| crystal | space group | method | net magnetization [μB per atom] |
|---|---|---|---|
| FePbNaO₄ | Pmc2₁, orthorhombic | r²SCAN+U | 0.00 |